hybrid DFT (HSE06) gives an O vacancy near the interface of HfO2/SiO2 on Si(001) (0.8 Å into the amorphous SiO2 from interface 3, the second interface of SiO2 with HfO2, at a site bonded to 2 Hf + 1 Si) (remark: one site in one model; the defect moves or rebonds away from this site; not converged with the cell's size; this method missed its lab check) a defect effective U parameter centered on charge state +1 of -1.29 eV.

DFT (r2SCAN) predicts that a Si vacancy near the interface of SiO2 on relaxed Si0.5Ge0.5(001) (0.8 Å into the Si0.5Ge0.5 from interface 2, at a site bonded to 1 Ge + 2 O + 1 Si) (remark: one site in one model; the defect moves or rebonds away from this site; includes a wider rearrangement of the stack; the same calculation in HSE06 missed its lab check) has a defect effective U parameter centered on charge state 0 of 0.33 eV.

HISS gives a Si vacancy near the interface of Si4O5N2 on Si(001) (0.6 Å into the Si from interface 2, at a site bonded to 2 O + 2 Si) (remark: one site in one model; a nearby site is lower; a lower state of another sort isn't counted; the defect moves or rebonds away from this site; includes a wider rearrangement of the stack; the carrier is trapped on other atoms nearby; its rebonding leaves an atom further out short of a bond; the same calculation in HSE06 missed its lab check) a defect effective U parameter centered on charge state 0 of 1.45 eV.

HISS predicts that oxygen vacancy near the Si2N2O/Si(001) interface (z = 0.3 Å into a-Si2N2O (z = 0 at interface 1), bonding neighbors: 2 Si) (remark: one site in one model; includes a wider rearrangement of the stack; the carrier is trapped on other atoms nearby; not converged with the cell's size; the same calculation in HSE06 missed its lab check) has a defect effective U parameter centered on charge state +1 of -0.36 eV.

hybrid DFT (HSE06) predicts that an O vacancy near the interface of amorphous La2O3 on amorphous SiO2 (4.6 Å into the amorphous SiO2 from interface 2, at a site bonded to 2 Si) (remark: one site in one model; includes a wider rearrangement of the stack; not converged with the cell's size; this method missed its lab check) has a defect effective U parameter centered on charge state 0 of 4.53 eV.

DFT (r2SCAN) predicts that N on O's site near the interface of amorphous Al2O3 on amorphous InGaZnO4 (6.6 Å into the amorphous InGaZnO4 from interface 2, at a site bonded to 2 Ga + 1 In + 1 Zn) (remark: one site in one model; includes a wider rearrangement of the stack; not converged with the cell's size; an unsure charge correction; its depth differs with its charge; the same calculation in HSE06 missed its lab check) has a defect effective U parameter centered on charge state +3 of -0.52 eV, a defect effective U parameter centered on charge state +2 of -0.08 eV and a defect effective U parameter centered on charge state +1 of -0.43 eV.

TASK predicts that an interstitial H atom near the interface of an Al2O3 layer on Si(001) (0.2 Å into the amorphous Al2O3 from interface 1, the upper (001) face of Si against Al2O3, bonded to 1 O at charge +1, bonded to 1 Si at charge -1) (remark: one site in one model; includes a wider rearrangement of the stack; its rebonding leaves an atom further out short of a bond; not converged with the cell's size; its depth differs with its charge; the same calculation in HSE06 missed its lab check) has a defect effective U parameter centered on charge state 0 of -0.20 eV.

DFT (r2SCAN) predicts that Zn on Hf's site near the interface of amorphous HfO2 on amorphous In3GaZn2O8 (0.1 Å into the amorphous In3GaZn2O8 from interface 1, at a site bonded to 6 O) (remark: one site in one model; involves a charge at which the stack's own anions bond to each other; the same calculation in HSE06 missed its lab check) has a defect effective U parameter centered on charge state -1 of -0.35 eV.

DFT (r2SCAN) predicts that extra H atom at an interstitial site near the amorphous HfO2/amorphous Al2O3 interface (5.8 Å deep in the amorphous HfO2 measured from interface #1, number of bonds: 1 to O for charge +1 e, 3 to Hf for charge -1 e) (remark: one site in one model; the H stays a proton, with its electrons on the stack's own atoms; its depth differs with its charge; the same calculation in HSE06 missed its lab check) has a defect effective U parameter centered on charge state 0 of -1.42 eV.

HISS predicts that Cu on Ga's site near the interface of amorphous Al2O3 on amorphous InGa3Zn2O8 (0.4 Å into the amorphous InGa3Zn2O8 from interface 1, at a site bonded to 4 O) (remark: one site in one model; not converged with the cell's size) has a defect effective U parameter centered on charge state -1 of 1.72 eV.

TASK gives the C interstitial near the Al2O3/4H-SiC(0001) interface (interface 2 between 4H-SiC (C face, (000-1)) and amorphous Al2O3, 4.4 Å into the Al2O3, bonded to 1 Al + 2 O at charge +2, to 3 Al + 1 O at charge -2) (remark: one site in one model; includes a wider rearrangement of the stack; not converged with the cell's size; the same calculation in HSE06 missed its lab check) a defect effective U parameter centered on charge state +1 of -1.36 eV and a defect effective U parameter centered on charge state 0 of 0.98 eV.

HSE06 (relaxed in HSE06) gives the N_O defect in a-In-Ga-Zn-O with a cation ratio of In:Ga:Zn = 2:2:1 (averaged across sites) (remark: a learned potential made the glass; not checked against measurements, and a related check on crystals missed) an effective U of the defect of 0.12 eV.

HISS predicts that Al_Si near the Si3N4/Al0.25Ga0.75N polar-face interfaces (interface 1, a-Si3N4 on the metal face of Al0.25Ga0.75N(0001), 1.7 Å into the Si3N4, site coordinated by 4 N) (remark: one site in one model; involves a charge at which the stack's own anions bond to each other; the same calculation in HSE06 missed its lab check) has a defect effective U parameter centered on charge state 0 of 0.76 eV.

DFT (r2SCAN) predicts that an interstitial H atom near the interface of a GeO2 layer on Ge(001) (within amorphous GeO2, 0.3 Å off interface 2, attached to 1 O in charge state q = +1, to 1 O in charge state q = -1) (remark: one site in one model; includes a wider rearrangement of the stack; the H stays a proton, with its electrons on the stack's own atoms; the same calculation in HSE06 missed its lab check) has a defect effective U parameter centered on charge state 0 of -0.43 eV.

hybrid DFT (HSE06) gives the oxygen vacancy (V_O) close to the interface of gallium-terminated GaAs(001) with Al2O3 (0.1 Å into the amorphous Al2O3 from interface 2, the lower cation-terminated (001) face of GaAs against Al2O3, at a site bonded to 1 Al + 2 Ga) (remark: one site in one model; this method missed its lab check) a defect effective U parameter centered on charge state 0 of 1.79 eV and a defect effective U parameter centered on charge state -1 of 0.07 eV.

HISS gives an interstitial H atom near the interface of a Si3N4 layer on Si(001) (0.4 Å deep in the amorphous Si3N4 measured from interface #1, number of bonds: 1 to N for charge +1 e, 1 to Si for charge -1 e) (remark: one site in one model; its rebonding leaves an atom further out short of a bond; its depth differs with its charge; the same calculation in HSE06 missed its lab check) a defect effective U parameter centered on charge state 0 of -1.26 eV.

hybrid DFT (HSE06) predicts that extra O atom at an interstitial site near the amorphous HfO2/amorphous In2O3 interface (1.1 Å into the amorphous In2O3 from interface 2, bonded to 2 In + 1 O at charge +2, bonded to 1 Hf + 3 In at charge -2) (remark: one site in one model; includes a wider rearrangement of the stack; the defect moves or rebonds away from this site; not converged with the cell's size; its depth differs with its charge; this method missed its lab check) has a defect effective U parameter centered on charge state +1 of -1.73 eV and a defect effective U parameter centered on charge state 0 of 1.72 eV.

hybrid DFT (HSE06) gives interstitial H near the interface of SiO2 on relaxed Si0.25Ge0.75(001) (5.7 Å deep in the amorphous SiO2 measured from interface #2, number of bonds: 1 to O for charge +1 e, 1 to Si for charge -1 e) (remark: one site in one model; its depth differs with its charge; this method missed its lab check) a defect effective U parameter centered on charge state 0 of -1.31 eV.

hybrid DFT (HSE06) gives extra O atom at an interstitial site near the amorphous ZrO2/amorphous SiO2 interface (on the a-ZrO2 side, 0.6 Å from interface 1, bonds: 2 O at charge +2, 2 Si and 1 Zr at charge -2) (remark: one site in one model; the defect moves or rebonds away from this site; its depth differs with its charge; this method missed its lab check) a defect effective U parameter centered on charge state +1 of 1.50 eV.

hybrid DFT (HSE06) predicts that an Al vacancy near the interface of SiO2 on the polar faces of Al0.25Ga0.75N (0.6 Å into the Al0.25Ga0.75N from interface 1, the metal face, (0001), of Al0.25Ga0.75N against SiO2, at a site bonded to 3 N + 1 O) (remark: one site in one model; includes a wider rearrangement of the stack; the defect moves or rebonds away from this site; not converged with the cell's size; this method missed its lab check) has a defect effective U parameter centered on charge state +2 of 0.52 eV.

HISS gives near-interfacial arsenic vacancy in the Al2O3/In0.5Ga0.5As(110) system (0.6 Å into the In0.5Ga0.5As from interface 1, the upper (110) face of In0.5Ga0.5As against Al2O3, at a site bonded to 1 Al + 2 Ga + 1 In) (remark: one site in one model; includes a wider rearrangement of the stack; not converged with the cell's size; the same calculation in HSE06 missed its lab check) a defect effective U parameter centered on charge state 0 of -0.45 eV.

hybrid DFT (HSE06) gives a near-interface V_P at the HfO2/InP(001) interface, In-terminated (2.0 Å into the InP from interface 2, the lower cation-terminated (001) face of InP against HfO2, at a site bonded to 4 In) (remark: one site in one model; the defect moves or rebonds away from this site; includes a wider rearrangement of the stack; not converged with the cell's size; this method missed its lab check) a defect effective U parameter centered on charge state -2 of -0.24 eV and a defect effective U parameter centered on charge state -3 of 0.66 eV.

TASK predicts that interstitial O near the interface of amorphous ZrO2 on amorphous Al2O3 (1.5 Å into the amorphous Al2O3 from interface 1, bonded to 1 Al + 3 Zr at charge +2, bonded to 3 Al + 1 Zr at charge -2) (remark: one site in one model; the defect moves or rebonds away from this site; its depth differs with its charge; the same calculation in HSE06 missed its lab check) has a defect effective U parameter centered on charge state +1 of -1.37 eV.

hybrid DFT (HSE06) predicts that gallium vacancy in the vicinity of the interface between a pseudomorphic Al0.25Ga0.75N layer and GaN(0001) (d = 4.2 Å from interface 1 into Al0.25Ga0.75N, the Ga face (0001) of GaN against Al0.25Ga0.75N, 4-fold N coordination) (remark: one site in one model; the defect moves or rebonds away from this site; not converged with the cell's size; a broken-symmetry spin state; this method missed its lab check) has a defect effective U parameter centered on charge state +2 of -0.39 eV.